Calculated properties

compound & space group & functional & result \\
\hline
rhombohedral YSc2Rh9 & R-3m, No. 166 & r²SCAN & ε_2^inter(0.5 eV) 92; ε_2^inter(0.75 eV) 79; ε_2^inter(1 eV) 67; ε_2^inter(1.25 eV) 52; ε_2^inter(1.5 eV) 42; ε_2^inter(2 eV) 27 \\
tetragonal FeRh2Pt & I-4m2, No. 119 & r²SCAN & ε_2^inter(0.5 eV) 96; ε_2^inter(0.75 eV) 83; ε_2^inter(1 eV) 64; ε_2^inter(1.25 eV) 51; ε_2^inter(1.5 eV) 55; ε_2^inter(2 eV) 43 \\
monoclinic Y3Au7Al4 & C2/m, No. 12 & r²SCAN & ε_2^inter(0.5 eV) 83; ε_2^inter(0.75 eV) 57; ε_2^inter(1 eV) 41; ε_2^inter(1.25 eV) 31; ε_2^inter(1.5 eV) 25; ε_2^inter(2 eV) 17 \\
orthorhombic Ba2Rh5Sb4 & Fmmm, No. 69 & r²SCAN & ε_2^inter(0.5 eV) 73; ε_2^inter(0.75 eV) 38; ε_2^inter(1 eV) 20; ε_2^inter(1.25 eV) 12; ε_2^inter(1.5 eV) 12; ε_2^inter(2 eV) 14 \\
cubic ScMgAgIn & F-43m, No. 216 & r²SCAN & ε_2^inter(0.5 eV) 16; ε_2^inter(0.75 eV) 18; ε_2^inter(1 eV) 34; ε_2^inter(1.25 eV) 32; ε_2^inter(1.5 eV) 18; ε_2^inter(2 eV) 13 \\
monoclinic La6As3SeS2 & C2/m, No. 12 & r2SCAN+rVV10 & ε_2^inter(3 eV) 5.3; ε_2^inter(5 eV) 7.2 \\
Na2Pd3In & R-3m & r²SCAN & ε_2^inter(3 eV) 8.3; ε_2^inter(5 eV) 2.9 \\
monoclinic LaMg9Ga3 & C2/m, No. 12 & r²SCAN & ε_2^inter(0.5 eV) 107; ε_2^inter(0.75 eV) 76; ε_2^inter(1 eV) 64; ε_2^inter(1.25 eV) 51; ε_2^inter(1.5 eV) 40; ε_2^inter(2 eV) 23 \\
SrLaPt10 & Pmmm & r²SCAN & ε_2^inter(0.5 eV) 77; ε_2^inter(0.75 eV) 46; ε_2^inter(1 eV) 49; ε_2^inter(1.25 eV) 38; ε_2^inter(1.5 eV) 30; ε_2^inter(2 eV) 24 \\
rhombohedral BaCa2Zn2Si2 & R-3m, No. 166 & r²SCAN & ε_2^inter(3 eV) 12; ε_2^inter(5 eV) 5.5 \\
orthorhombic Mo2CoPt & Pmmm, No. 47 & r²SCAN & ε_2^inter(0.5 eV) 111; ε_2^inter(0.75 eV) 70; ε_2^inter(1 eV) 57; ε_2^inter(1.25 eV) 58; ε_2^inter(1.5 eV) 50; ε_2^inter(2 eV) 37 \\
tetragonal Mg4NbPd5 & P4/mmm, No. 123 & r²SCAN & ε_2^inter(0.5 eV) 86; ε_2^inter(0.75 eV) 56; ε_2^inter(1 eV) 40; ε_2^inter(1.25 eV) 24; ε_2^inter(1.5 eV) 17; ε_2^inter(2 eV) 16 \\
Y3Rh4In7 & C2/m & r²SCAN & ε_2^inter(3 eV) 9.5; ε_2^inter(5 eV) 7.1 \\
monoclinic Zr2Au & C2/m, No. 12 & r²SCAN & ε_2^inter(3 eV) 15; ε_2^inter(5 eV) 7.4 \\
tetragonal Nb2PdCu & P4/mmm, No. 123 & r²SCAN & ε_2^inter(3 eV) 13; ε_2^inter(5 eV) 10 \\
tetragonal Ni3RhAl4 & P4/mmm, No. 123 & r²SCAN & ε_2^inter(0.5 eV) 58; ε_2^inter(0.75 eV) 26; ε_2^inter(1 eV) 18; ε_2^inter(1.25 eV) 18; ε_2^inter(1.5 eV) 9.3; ε_2^inter(2 eV) 7.6 \\
HfZrNi & Cm & r²SCAN & ε_2^inter(0.5 eV) 66; ε_2^inter(0.75 eV) 50; ε_2^inter(1 eV) 42; ε_2^inter(1.25 eV) 34; ε_2^inter(1.5 eV) 33; ε_2^inter(2 eV) 24 \\
LaSnSe & I4/mmm & r2SCAN+rVV10 & ε_2^inter(3 eV) 10; ε_2^inter(5 eV) 7.4 \\
hexagonal Ba2Zn2SnSi & P-6m2, No. 187 & r²SCAN & ε_2^inter(3 eV) 14; ε_2^inter(5 eV) 7.0 \\
orthorhombic LaZn2AsN & Cmcm, No. 63 & r²SCAN & ε_2^inter(0.5 eV) 11; ε_2^inter(0.75 eV) 9.0; ε_2^inter(1 eV) 12; ε_2^inter(1.25 eV) 9.6; ε_2^inter(1.5 eV) 6.5; ε_2^inter(2 eV) 5.8 \\
monoclinic Sr2PtAu2 & C2/m, No. 12 & r²SCAN & ε_2^inter(3 eV) 9.0; ε_2^inter(5 eV) 4.6 \\
tetragonal La4Ni3Sb8 & I-42m, No. 121 & r2SCAN+rVV10 & ε_2^inter(3 eV) 10; ε_2^inter(5 eV) 9.3 \\
rhombohedral BaLa2Ag2In2 & R-3m, No. 166 & r²SCAN & ε_2^inter(3 eV) 9.3; ε_2^inter(5 eV) 4.9 \\
orthorhombic Pt2InGe & Pmmn, No. 59 & r²SCAN & ε_2^inter(0.5 eV) 40; ε_2^inter(0.75 eV) 36; ε_2^inter(1 eV) 18; ε_2^inter(1.25 eV) 16; ε_2^inter(1.5 eV) 14; ε_2^inter(2 eV) 11 \\
tetragonal Fe3Pt2 & I4/mmm, No. 139 & r²SCAN & ε_2^inter(3 eV) 16; ε_2^inter(5 eV) 6.9 \\
Zr2NiAl & P-1 & r²SCAN & ε_2^inter(0.5 eV) 92; ε_2^inter(0.75 eV) 63; ε_2^inter(1 eV) 45; ε_2^inter(1.25 eV) 33; ε_2^inter(1.5 eV) 27; ε_2^inter(2 eV) 20 \\
monoclinic Pd4BBi & C2/c, No. 15 & r²SCAN & ε_2^inter(3 eV) 11; ε_2^inter(5 eV) 8.1 \\
monoclinic Y2Pt2In3 & C2/m, No. 12 & r²SCAN & ε_2^inter(3 eV) 9.9; ε_2^inter(5 eV) 7.5 \\
cubic MnFeCoSb & F-43m, No. 216 & r²SCAN & ε_2^inter(0.5 eV) 30; ε_2^inter(0.75 eV) 17; ε_2^inter(1 eV) 14; ε_2^inter(1.25 eV) 10; ε_2^inter(1.5 eV) 9.2; ε_2^inter(2 eV) 13 \\
tetragonal Mg2Ir2Ge & P4/mbm, No. 127 & r²SCAN & ε_2^inter(3 eV) 12; ε_2^inter(5 eV) 9.4 \\
orthorhombic Ba2RhZn3 & Fmmm, No. 69 & r²SCAN & ε_2^inter(3 eV) 7.8; ε_2^inter(5 eV) 3.2 \\
tetragonal NbVAl2 & I4/mmm, No. 139 & r²SCAN & ε_2^inter(3 eV) 15; ε_2^inter(5 eV) 7.8 \\